First-principles data

At the DFT (LDA) level, In3Ga4AlP8 (Pm) shows a mean electron effective mass of 0.11 electron masses.

According to r2SCAN+D3(BJ), HfS2 (P-3m1) (on the lattice of HfSe2) has a mean electron effective mass of 0.76 electron masses.

At the DFT-HSE06 level, C4 Mn1 N1 S5 (C2/c) (at 4 GPa) (remark: doubtful) shows a mean electron effective mass of 3.02 electron masses.

At the DFT-PBEsol level, Al1 La1 O8 Ta2 (I-4) shows a mean electron effective mass of 1.75 electron masses.

At the WC level, α-TeO2 (P41212) shows a mean electron effective mass of 0.88 electron masses.

At the DFT-r2SCAN level, Cd3 Pb1 S2 Se2 (P1) (P1 order with 68% unlike pairs) shows a mean electron effective mass of 0.49 electron masses.

At the DFT-HSE06 level, As4 Li2 Mg2 Sr3 (P-3m1) shows a mean electron effective mass of 0.38 electron masses.

At the r2SCAN+D3(BJ) level, C10H20MgO12 (P-1) (at 0.5 GPa) shows a mean electron effective mass of 2.03 electron masses.

At the HSE06+D3 level, C3H5AuClN (P2_1/m) (remark: doubtful) shows a mean electron effective mass of 2.21 electron masses.

At the DFT-PBEsol level, Ba2ScAl3O8 (P3) shows a mean electron effective mass of 0.45 electron masses.

According to DFT-r2SCAN, Hf1 O6 Si1 Zn2 (R3) has a mean electron effective mass of 0.36 electron masses.

At the LAK level, Be3 Cd1 S3 Se1 (Amm2) shows a mean electron effective mass of 0.42 electron masses.

At the DFT-r2SCAN level, Ca2CN2H2 (P-3m1) shows a mean electron effective mass of 0.87 electron masses.

According to DFT-PBEsol, Ag1 Al1 S2 (Pna2_1) (+3% uniaxial strain along [001]) has a mean electron effective mass of 0.21 electron masses.

According to rev-vdW-DF2, LaFI2 (R3m) (remark: doubtful: two programs disagree under rev-vdW-DF2) has a mean electron effective mass of 1.59 electron masses.

At the GLLB-SC level, Al1 B1 N2 (P-4m2) (+3% biaxial strain in the (110) plane) shows a mean electron effective mass of 0.45 electron masses.

At the r2SCAN+rVV10 level, Ca5MgTe5S (Cm) (remark: doubtful) shows a mean electron effective mass of 0.38 electron masses.

According to DFT-HSE06, ordered In0.25Al0.75P0.5Sb0.25As0.25 (Cm) (+1% biaxial strain in the (100) plane) has a mean electron effective mass of 0.16 electron masses.

According to DFT-r2SCAN, Al1 Hg1 In1 Se2 Te2 (C2) has a mean electron effective mass of 0.16 electron masses.

According to optPBE-vdW, Al4 As3 In2 P3 (P3m1) (-1.5% biaxial strain in the (0001) plane) has a mean electron effective mass of 0.33 electron masses.

According to DFT-r2SCAN, Ge1 O8 Sn2 Zn2 (C2/m) has a mean electron effective mass of 0.28 electron masses.

According to DFT-PBEsol, Cd1 Cr2 O6 Sn1 (R3) has a mean electron effective mass of 0.45 electron masses.

According to DFT-PBEsol, La2 O6 W1 (Pmn2_1) (-2.25% biaxial strain in the (001) plane, other dimensions held) has a mean electron effective mass of 1.49 electron masses.

At the DFT-HSE06 level, O2 Sr1 Zn1 (R-3m) (+1% biaxial strain in the (10-10) plane) shows a mean electron effective mass of 0.52 electron masses.